Simulation summary

Task: estimate the PBE+D3(BJ) result for a silicon-on-gallium substitution (Si(Ga)) (site 2 of 2) in Al3Ga2InN6 (P1, #1) (1 in 4) (remark: doubtful: it includes the strain energy of another functional's geometry).
Answer: energy of substitution -0.09 eV